DFT results

compound & system & theory & remark & result \\
\hline
amorphous Ga-Zn oxide (Ga:Zn = 1:1) & Ga atom (bonded to 4 O; 3.78 Å from the defect) at interstitial H (charge -1; as a hydroxyl; nearest metals Zn at 2.4 Å, Ga at 2.4 Å, Zn at 2.4 Å, Zn at 2.6 Å and Ga at 3.2 Å) & r²SCAN & such values missed their lab check; a learned potential made the glass; metals trap two of the electrons; includes a lasting rearrangement of the glass & ⁷¹Ga NMR quadrupolar coupling parameter C_Q -13.9 MHz; asymmetry parameter of the nuclear quadrupole interaction 0.34 \\
amorphous In-Ga-Zn-O (In:Ga:Zn = 1:3:6) & Ga atom (with a share of the trapped electrons; neighbours O at 1.86, 1.87 and 1.87 Å; nearest metal Zn at 2.61 Å; 1.63 Å from the defect) at an O vacancy (charge 0; the missing O was bonded to 1 Ga and 3 Zn; nearest metals Ga at 1.6 Å, Zn at 1.7 Å, Zn at 1.8 Å, Zn at 2.7 Å and Zn at 3.0 Å) & r²SCAN & such values missed their lab check; a learned potential made the glass; the sign means little, as η is near 1 & ⁷¹Ga NMR quadrupolar coupling parameter C_Q -5.7 MHz; asymmetry parameter of the nuclear quadrupole interaction 0.85 \\
indium gallium oxide (amorphous, 1 In per 2 Ga) & Ga atom (bonded to 4 O; 3.76 Å from the defect) at an O vacancy (charge +2; the missing O was bonded to 2 In and 1 Ga; nearest metals In at 2.1 Å, Ga at 2.2 Å, In at 2.5 Å, In at 2.9 Å and In at 3.1 Å) & HSE06 on r2SCAN geometries & such values missed their lab check; a learned potential made the glass; includes a lasting rearrangement of the glass & ⁷¹Ga NMR quadrupolar coupling parameter C_Q -17.6 MHz \\
gallium zinc oxide (amorphous, 2 Ga per 1 Zn) & Ga atom (bonded to 4 O; 2.43 Å from the defect) at interstitial H (charge +1; as a hydroxyl; nearest metals Ga at 2.4 Å, Zn at 2.5 Å, Zn at 2.6 Å, Ga at 2.8 Å and Ga at 3.1 Å) & LAK on r2SCAN geometries & such values missed their lab check; a learned potential made the glass & ⁷¹Ga NMR quadrupolar coupling parameter C_Q -18.5 MHz \\
amorphous Ga2O3 & Ga atom (bonded to 4 O; 3.07 Å from the defect) at an O vacancy (charge 0; the missing O was bonded to 3 Ga; nearest metals Ga at 1.7 Å, Ga at 1.7 Å, Ga at 2.1 Å, Ga at 3.1 Å and Ga at 3.2 Å) & r²SCAN & such values missed their lab check; a learned potential made the glass; the sign means little, as η is near 1 & ⁷¹Ga NMR quadrupolar coupling parameter C_Q 20.9 MHz; asymmetry parameter of the nuclear quadrupole interaction 0.96 \\
amorphous In-Ga-Zn oxide (In:Ga:Zn = 2:1:3) & Ga atom (bonded to 4 O; 2.44 Å from the defect) at interstitial H (charge +1; as a hydroxyl; nearest metals Zn at 2.4 Å, Ga at 2.4 Å, In at 2.4 Å, Zn at 2.6 Å and In at 2.7 Å) & r²SCAN & such values missed their lab check; a learned potential made the glass; includes a lasting rearrangement of the glass; the sign means little, as η is near 1 & ⁷¹Ga NMR quadrupolar coupling parameter C_Q -16.6 MHz; asymmetry parameter of the nuclear quadrupole interaction 0.95 \\
a-InGaZnO4 & Ga atom (bonded to 5 O; 3.59 Å from the defect) at an O vacancy holding one H (charge -1; as H on metal; the missing O was bonded to 1 In, 1 Ga and 1 Zn; nearest metals Ga at 1.7 Å, Zn at 1.7 Å, In at 2.4 Å, Ga at 2.6 Å and In at 2.9 Å) & LAK on r2SCAN geometries & such values missed their lab check; a learned potential made the glass; it may ionize in a larger cell; metals trap two of the electrons, and in HSE06 such forms are almost never as stable as charge +1; the sign means little, as η is near 1 & ⁷¹Ga NMR quadrupolar coupling parameter C_Q -10.9 MHz \\
gallium zinc oxide (amorphous, 5 Ga per 1 Zn) & Ga atom (bonded to 4 O; 2.57 Å from the defect) at interstitial H (charge -1; as a hydroxyl; nearest metals Ga at 2.3 Å, Ga at 2.6 Å, Ga at 2.7 Å, Zn at 3.0 Å and Ga at 3.2 Å) & LAK on r2SCAN geometries & such values missed their lab check; a learned potential made the glass; metals trap two of the electrons; includes a lasting rearrangement of the glass & ⁷¹Ga NMR quadrupolar coupling parameter C_Q 24.2 MHz \\
amorphous In-Ga-Zn-O (In:Ga:Zn = 2:3:1) & Ga atom (bonded to 5 O at 1.88 to 2.10 Å), sample 4, generated by quenching, no defect introduced & LAK on r2SCAN geometries & such values missed their lab check; a learned potential made the glass & ⁷¹Ga NMR quadrupolar coupling parameter C_Q 19.7 MHz \\
amorphous In-Ga-Zn oxide (In:Ga:Zn = 1:3:2) & Ga atom (bonded to 4 O at 1.82 to 2.00 Å), defect-free, quenched sample 6 & LAK on r2SCAN geometries & such values missed their lab check; a learned potential made the glass & ⁷¹Ga NMR quadrupolar coupling parameter C_Q 26.5 MHz \\
indium gallium oxide (amorphous, 1 In per 5 Ga) & Ga atom (bonded to 4 O at 1.82 to 1.95 Å), sample 8, generated by quenching, no defect introduced & r2SCAN with semicore states & such values missed their lab check; a learned potential made the glass; the sign means little, as η is near 1 & ⁷¹Ga NMR quadrupolar coupling parameter C_Q 24.0 MHz \\
amorphous In-Ga oxide (In:Ga = 2:1) & Ga atom (bonded to 5 O; 3.74 Å from the defect) at an O vacancy (charge 0; the missing O was bonded to 2 In and 2 Ga; nearest metals In at 1.8 Å, Ga at 1.8 Å, In at 2.1 Å, Ga at 2.3 Å and Ga at 3.7 Å) & r²SCAN & such values missed their lab check; a learned potential made the glass & ⁷¹Ga NMR quadrupolar coupling parameter C_Q 15.6 MHz; asymmetry parameter of the nuclear quadrupole interaction 0.89 \\
amorphous In-Ga-Zn-O (In:Ga:Zn = 1:2:1) & Ga atom (neighbours O at 1.84, 1.85, 1.87 and 1.90 Å; nearest metal Ga at 2.80 Å; 1.93 Å from the defect) at an O vacancy (charge +2; the missing O was bonded to 2 Ga and 1 Zn; nearest metals Ga at 1.9 Å, Zn at 2.3 Å, Ga at 2.6 Å, Zn at 3.2 Å and Zn at 3.2 Å) & r²SCAN & such values missed their lab check; a learned potential made the glass & ⁷¹Ga NMR quadrupolar coupling parameter C_Q 25.4 MHz; asymmetry parameter of the nuclear quadrupole interaction 0.48 \\
amorphous In-Ga-Zn-O (In:Ga:Zn = 1:4:1) & Ga atom (bonded to 5 O; 3.44 Å from the defect) at an O vacancy (charge 0; the missing O was bonded to 1 In, 1 Ga and 1 Zn; nearest metals In at 2.3 Å, Zn at 2.3 Å, Ga at 2.6 Å, Ga at 2.6 Å and Zn at 3.2 Å) & HSE06 on r2SCAN geometries & such values missed their lab check; a learned potential made the glass; it may ionize in a larger cell; includes a lasting rearrangement of the glass & ⁷¹Ga NMR quadrupolar coupling parameter C_Q -18.0 MHz \\
amorphous In-Ga-Zn-O (In:Ga:Zn = 2:1:2) & Ga atom (bonded to 4 O at 1.81 to 1.92 Å), sample 5, generated by quenching, no defect introduced & LAK on r2SCAN geometries & such values missed their lab check; a learned potential made the glass; the sign means little, as η is near 1 & ⁷¹Ga NMR quadrupolar coupling parameter C_Q 19.2 MHz \\
amorphous In-Ga-Zn-O (In:Ga:Zn = 3:2:1) & Ga atom (bonded to 4 O; 3.36 Å from the defect) at interstitial H (charge -1; as H on metal; nearest metals Ga at 1.7 Å, Zn at 1.7 Å, Ga at 2.4 Å, In at 2.9 Å and In at 2.9 Å) & HSE06 on r2SCAN geometries & such values missed their lab check; a learned potential made the glass; usually not the lowest form at this charge & ⁷¹Ga NMR quadrupolar coupling parameter C_Q 16.6 MHz \\
indium gallium oxide (amorphous, 3 In per 1 Ga) & Ga atom (bonded to 4 O; 3.61 Å from the defect) at an O vacancy (charge 0; the missing O was bonded to 3 In; nearest metals In at 1.6 Å, In at 1.8 Å, In at 2.3 Å, Ga at 3.6 Å and In at 3.8 Å) & LAK on r2SCAN geometries & such values missed their lab check; a learned potential made the glass & ⁷¹Ga NMR quadrupolar coupling parameter C_Q -9.4 MHz \\
amorphous Ga-Zn oxide (Ga:Zn = 1:5) & Ga atom (bonded to 4 O; 3.03 Å from the defect) at an O vacancy (charge 0; the missing O was bonded to 1 Ga and 3 Zn; nearest metals Zn at 1.4 Å, Zn at 1.8 Å, Zn at 1.9 Å, Ga at 3.0 Å and Zn at 3.4 Å) & LAK on r2SCAN geometries & such values missed their lab check; a learned potential made the glass; includes a lasting rearrangement of the glass & ⁷¹Ga NMR quadrupolar coupling parameter C_Q 26.1 MHz \\